First-principles data

compound  system  theory  remark  Arrhenius activation energy for molecular desorption (250 °C) [eV]  common logarithm of k<sub>des</sub> in s⁻¹ for the molecularly adsorbed species leaving intact at 150 °C  common logarithm of k<sub>des</sub> in s⁻¹ for the molecularly adsorbed species leaving intact at 250 °C  common logarithm of k<sub>des</sub> in s⁻¹ for the molecularly adsorbed species leaving intact at 350 °C  common logarithm of k<sub>des</sub> in s⁻¹ for the molecularly adsorbed species leaving intact at 450 °C
SiOCH model surface of methylated a-SiO<sub>2</sub> (2.8 Si-CH<sub>3</sub>/nm², 1.4 OH/nm²)  hexamethyldisilazane adsorbed, 1.45 nm² of surface per supercell  transition-state theory on ωB97M-V//r²SCAN+rVV10  not checked against measurements; one patch of a glass that a learned potential made; the slab may have a lower form  0.90  8.0  10.1  11.5  12.5